{"formula": "La4YCu5", "sg": "#123", "xc": "HSE", "remark": "doubtful: it includes the strain energy of another functional's geometry", "formation energy [eV per atom]": -0.16}
{"formula": "TiSbSe", "sg": "#71", "xc": "r²SCAN", "computed electronic band gap [eV]": 0.00}
{"formula": "SrHfPt", "sg": "P4/nmm", "case": "Sc substituting for Hf, 1 in 8", "xc": "r²SCAN", "density of states N(E) averaged over approximately E_F ± 0.4 eV [states/eV per atom]": 0.900}
{"formula": "MnFe7(100) slab", "sg": "#65", "case": "film thickness 4.2 Å", "xc": "r²SCAN", "work function [eV]": 3.70}
{"formula": "Sr5Mg4Zn", "sg": "#123", "case": "substitutional Hg impurity at the Zn site, sublattice concentration 1/4", "xc": "PET-OMat-S (machine-learned potential)", "ΔE_sub [eV]": -0.74}
{"formula": "V2MnBr6", "sg": "#12", "case": "atomically thin sheet, 1-layer", "xc": "rVV10", "remark": "not the ground state", "ionisation energy [eV]": 4.81}
{"formula": "MnAu2Sn6", "sg": "#71", "xc": "GGA-PBEsol", "density of states N(E) averaged over approximately E_F ± 0.2 eV [states/eV per atom]": 0.545, "DOS spin polarization near E_F [%]": -14.13, "largest atomic spin magnetic moment [μ_B]": 2.876}
{"formula": "ZrMnGe", "sg": "I4/mmm", "case": "(001) surface, 13.5 Å film", "xc": "PET-OMat-S (machine-learned potential)", "surface energy [J m⁻²]": 1.14}
{"formula": "IrPtCo6Si4", "sg": "#6", "xc": "GGA-PBEsol", "crystal density [g/cm³]": 10.46, "average nearest-neighbor distance ⟨d_NN⟩ [Å]": 2.293, "cell parameter a [Å]": 5.130, "b lattice parameter [Å]": 3.732, "lattice constant c [Å]": 7.073, "angle β between the conventional lattice vectors a and c [degrees]": 90.30}
{"formula": "MgCdS2(11-20) slab", "sg": "#160", "case": "film thickness 4.1 Å", "xc": "HSE", "computed lowest direct bandgap [eV]": 3.715}
{"formula": "Y5PtS4", "sg": "I4/mmm", "case": "(100) surface, 7.8 Å film", "xc": "r²SCAN", "surface energy [J m⁻²]": 1.23}
{"formula": "BaSrPt", "sg": "#216", "case": "substitutional Au impurity at the Pt site, sublattice concentration 1/8", "xc": "HSE12", "largest atomic spin magnetic moment [μ_B]": 0.043}
{"formula": "Sc12Ga2AlZn", "sg": "#44", "xc": "GGA-PBEsol", "formation energy [eV per atom]": -0.28}
{"formula": "CdZnO2", "sg": "#36", "xc": "r2SCAN+D3(BJ)", "V/N [Å³/atom]": 12.8}
{"formula": "Ba6ZrS8", "sg": "Fm-3m", "case": "neutral S vacancy (6-fold site), 30-atom cell, from the pure elements", "xc": "SevenNet-l3i5 (machine-learned potential)", "formation energy [eV]": 3.75}
{"formula": "Hf3ZrS5Te3", "sg": "#156", "case": "neutral Te-on-S antisite (site 1 of 5), 48-atom supercell, referenced to the pure elements", "xc": "r2SCAN-L", "remark": "doubtful: it includes the strain energy of another functional's geometry", "formation energy [eV]": 1.36}
{"formula": "Ag3LaGa2O6", "sg": "C2/m", "xc": "HSE", "average distance from Ga to its 6 nearest neighbors [Å]": 2.028, "average distance from La to its 6 nearest neighbors [Å]": 2.395}
{"formula": "hexagonal GeSb4Te7", "sg": "P-3m1", "lab value": "GeSb4Te7 (amorphous): optical gap 0.5 eV (film, optical transmission)", "xc": "r2SCAN50", "computed maximum gap around the Fermi energy [eV]": 1.793, "computed gap between the highest occupied and lowest unoccupied levels [eV]": 1.793}
{"formula": "Cd3ZnS2Te2", "sg": "#156", "case": "neutral missing Zn atom, 32-atom host supercell", "xc": "GGA-PBEsol", "computed gap between the highest occupied and lowest unoccupied levels [eV]": 0.000}
{"formula": "Mo2Ir5Pt", "sg": "#38", "case": "substitutional Ti impurity at the Mo site (site 2 of 2), sublattice concentration 1/8", "xc": "GGA-PBEsol", "ΔE_sub [eV]": -1.95}
{"formula": "NiAsS (nickel arsenic sulfide)", "sg": "#29", "case": "(100)-oriented surface, film thickness 5.6 Å", "xc": "r2SCAN+SOC", "remark": "doubtful: it includes the strain energy of another functional's geometry", "surface energy [J m⁻²]": 0.53}
{"formula": "SrZnBiH", "sg": "#156", "xc": "PET-OMat-S (machine-learned potential)", "compression modulus [GPa]": 39}
{"formula": "hexagonal Fe3Ge(10-11) slab", "case": "film thickness 15.1 Å", "xc": "optPBE-vdW", "density of states N(E) averaged over approximately E_F ± 0.2 eV [states/eV per atom]": 0.818, "DOS spin polarization near E_F [%]": -23.73, "largest atomic spin magnetic moment [μ_B]": 2.381}
{"formula": "hexagonal ZIS", "sg": "#164", "case": "substitutional As impurity at the S site (site 1 of 4), sublattice concentration 1/24", "xc": "r²SCAN", "remark": "doubtful: the moment doesn't fit the electron count, so bands are partly filled on this k-mesh", "M_tot per cell [μ_B]": 0.843, "largest atomic spin magnetic moment [μ_B]": 0.150}
{"formula": "ThNiAl", "sg": "#157", "case": "substitutional Pb impurity at the Al site, sublattice concentration 1/9", "xc": "HSE", "density of states N(E) averaged over approximately E_F ± 0.4 eV [states/eV per atom]": 0.401}
{"formula": "Hf3Ti5C2N4", "sg": "P1", "xc": "BEEF-vdW", "computed electronic band gap [eV]": 0.00}
{"formula": "MnFe4Ni(010) slab", "sg": "#38", "case": "film thickness 4.2 Å", "xc": "GGA-PBEsol", "remark": "doubtful", "computed electronic band gap [eV]": 0.00}
{"formula": "Gd2SCl4", "sg": "C2/c", "case": "neutral S-on-Cl antisite (next to 2 Gd), 28-atom cell", "xc": "GGA-PBEsol", "maximum host-atom displacement [Å]": 0.152}
{"formula": "Sn2SSe3", "sg": "#31", "case": "atomically thin sheet, 1-layer", "xc": "PBEsol+D3", "remark": "doubtful: it includes the strain energy of another functional's geometry", "formation energy [eV per atom]": -0.31}
{"formula": "CaYRh2(110) slab", "sg": "#123", "case": "film thickness 9.5 Å", "xc": "PET-OMat-S (machine-learned potential)", "surface energy [J m⁻²]": 1.07}
{"formula": "Ba2AuO2Cl", "sg": "R-3m", "case": "neutral O vacancy, 42-atom cell, from the pure elements", "xc": "DFT-LDA", "remark": "doubtful: it includes the strain energy of another functional's geometry", "formation energy [eV]": 4.21}
{"formula": "CaLaYAg(110) slab", "sg": "#99", "case": "film thickness 5.1 Å", "xc": "r²SCAN", "surface energy [J m⁻²]": 0.69}